{"formula": "Pb3NiZr5", "sg": "P6_3/mcm, No. 193", "xc": "r²SCAN", "mean atomic volume [Å^3/atom]": 21.8}
{"formula": "CeNaFr2Br6", "sg": "Fm-3m, No. 225", "xc": "r2SCAN+U", "mean atomic volume [Å^3/atom]": 38.9}
{"formula": "ZnAlPS", "sg": "R3m", "xc": "r²SCAN", "mean atomic volume [Å^3/atom]": 20.0}
{"formula": "LiPa2PuS4", "sg": "P2/m", "xc": "r²SCAN", "mean atomic volume [Å^3/atom]": 21.0}
{"formula": "Pd14TiMg", "sg": "P4/mmm, No. 123", "xc": "r²SCAN", "mean atomic volume [Å^3/atom]": 14.9}
{"formula": "Al2Mg5", "sg": "C2/m, No. 12", "xc": "r²SCAN", "mean atomic volume [Å^3/atom]": 20.4}
{"formula": "SnGa2Ca5", "sg": "I4/mcm, No. 140", "xc": "r²SCAN", "mean atomic volume [Å^3/atom]": 29.9}
{"formula": "Na2KRbSe2", "sg": "P4mm, No. 99", "xc": "r2SCAN+rVV10", "mean atomic volume [Å^3/atom]": 29.4}
{"formula": "SmOs2Si2", "sg": "I4/mmm", "xc": "r²SCAN", "mean atomic volume [Å^3/atom]": 17.1}
{"formula": "Zn5AuTi6", "sg": "Cmmm, No. 65", "xc": "r²SCAN", "mean atomic volume [Å^3/atom]": 15.6}
{"formula": "Ir2PtZn6", "sg": "P6/mmm", "xc": "r²SCAN", "mean atomic volume [Å^3/atom]": 13.7}
{"formula": "RbKF3", "sg": "Imma", "xc": "r²SCAN", "mean atomic volume [Å^3/atom]": 21.4}
{"formula": "AgSnSeS", "sg": "P4mm", "xc": "r2SCAN+rVV10", "mean atomic volume [Å^3/atom]": 22.9}
{"formula": "CaCuBi", "sg": "P63/mmc", "xc": "r2SCAN+rVV10", "mean atomic volume [Å^3/atom]": 24.4}
{"formula": "rubidium hexafluororuthenate(V)", "sg": "R-3m, No. 166", "xc": "r²SCAN", "mean atomic volume [Å^3/atom]": 16.2}
{"formula": "C8H12CdN6S4", "sg": "P2_1/c, No. 14", "xc": "r2SCAN+rVV10", "mean atomic volume [Å^3/atom]": 11.9}
{"formula": "ZnNbTa2", "sg": "P4/mmm, No. 123", "xc": "r²SCAN", "mean atomic volume [Å^3/atom]": 17.0}
{"formula": "AlZn3Ba4", "sg": "Pmm2, No. 25", "xc": "r²SCAN", "mean atomic volume [Å^3/atom]": 35.3}
{"formula": "InPt6Sc5", "sg": "Immm, No. 71", "xc": "r²SCAN", "mean atomic volume [Å^3/atom]": 17.7}
{"formula": "Cu2PdSc6", "sg": "Immm, No. 71", "xc": "r²SCAN", "mean atomic volume [Å^3/atom]": 19.9}
{"formula": "CuTlRbCl4", "sg": "P2_1/m, No. 11", "xc": "r2SCAN+U+rVV10", "mean atomic volume [Å^3/atom]": 28.3}
{"formula": "MgRaGe", "sg": "P4/nmm, No. 129", "xc": "r²SCAN", "mean atomic volume [Å^3/atom]": 30.5}
{"formula": "AuAgZr6", "sg": "I4/mmm, No. 139", "xc": "r²SCAN", "mean atomic volume [Å^3/atom]": 21.6}
{"formula": "Pd4Ca3P4", "sg": "Immm, No. 71", "xc": "r²SCAN", "mean atomic volume [Å^3/atom]": 18.3}
{"formula": "Al3MgLa", "sg": "I-4m2, No. 119", "xc": "r²SCAN", "mean atomic volume [Å^3/atom]": 22.4}
{"formula": "Al3MnSr", "sg": "Pm-3m, No. 221", "xc": "r²SCAN", "mean atomic volume [Å^3/atom]": 21.1}
{"formula": "Ca2Ni3ZnP4", "sg": "P-4m2", "xc": "r²SCAN", "mean atomic volume [Å^3/atom]": 15.0}
{"formula": "lithium oxalate", "sg": "P2_1/c, No. 14", "xc": "r²SCAN", "mean atomic volume [Å^3/atom]": 9.6}
{"formula": "RhNiZr2", "sg": "Amm2, No. 38", "xc": "r²SCAN", "mean atomic volume [Å^3/atom]": 17.4}
{"formula": "AlBi2S4Cl", "sg": "C2/m, No. 12", "xc": "r2SCAN+rVV10", "mean atomic volume [Å^3/atom]": 22.3}
{"formula": "Ta11O2", "sg": "P1, No. 1", "xc": "r²SCAN", "mean atomic volume [Å^3/atom]": 16.1}
{"formula": "FeCoLi4O6", "sg": "P1, No. 1", "xc": "r2SCAN+U", "mean atomic volume [Å^3/atom]": 8.3}